DFT results

AsTeSe4 [C2/m, no. 12], (201) surface / r2SCAN+D4 (remark: perhaps lowered by a distortion) / surface energy 0.22 J/m²
ordered Ge0.25Si0.75O2 [P3221, no. 154], N_i / the study of a defect (r2SCAN, against HSE06's band edges) / defect's formation energy in mid-gap, under the growth that favours it 5.02 eV / interstitial's formation energy in mid-gap, from its element 3.99 eV
Eu3HgO [Pm-3m, no. 221], (100) surface / DFT-r2SCAN / adsorption energy of whole NH3 in r2SCAN -0.56 eV
VCuAl2 [P4/mmm, no. 123], (111) surface / DFT-r2SCAN / work function 4.57 eV
Ni2AuAl [P4/mmm, no. 123] / DFT-r2SCAN / volume 12.7 Å³ per atom
AgTaO3 [R-3c, no. 167], (01-15) surface / DFT-r2SCAN / surface energy 0.98 J/m²
InSiTe3 [R-3, no. 148] / r2SCAN+rVV10 / density 5.58 g/cm³ / energy above competing phases -39 meV/atom / cohesive energy 3.29 eV/atom
Cu2ZnSiSe2S2 [P1, no. 1] / r2SCAN+rVV10 / formation energy -0.57 eV per atom
Cu6Ge [R-3m], (01-12) surface / DFT-r2SCAN / surface energy 1.47 J/m²
La2Cu2Al [Immm, no. 71] / r2SCAN+rVV10 / formation energy -0.28 eV per atom
MgCr2S4 [Fd-3m, no. 227], (311) surface / DFT-r2SCAN / surface energy 0.98 J/m²
Fe13Ge2 [C2/m, no. 12] / DFT-r2SCAN / largest atomic moment 2.78 μB / magnetisation 2.18 T / size of the spin polarisation at Fermi level 28 % / lead of parallel spins over the best other order 80 meV per magnetic atom
wurtzite-derived Zn2SbN3 / DFT-r2SCAN / density 6.32 g/cm³ / energy above competing phases 64 meV/atom / cohesive energy 3.29 eV/atom
Dy2Pd2Ge3 [Cmcm], (112) surface / DFT-r2SCAN / adsorption energy of whole H2 in r2SCAN -0.22 eV
orthorhombic La2CoO4 / HSE06 (on a learned potential's structures, which DFT didn't relax again where its forces were small, with any size correction from that potential's own relaxations, and in HSE06's lattice) (remark: here with no correction for the supercell's size) / migration barrier for O by vacancies along the easiest path, by HSE06 0.59 eV
Zr5Pb3Te [P63/mcm], (11-22) surface / DFT-r2SCAN / surface energy 0.92 J/m²